compound, space group, case, functional, result
Co2CuSi2, P4/mbm, "Rh substituting for Co, 1 in 12", r²SCAN, lattice constant a 6.582 Å; lattice constant c 2.586 Å; mean distance from the doped site to its 13 nearest neighbours 2.593 Å; change in volume per atom 1.679 %
KCl3, P-1, "(001) surface, 15.2 Å film", HSEsol, ionization potential 7.86 eV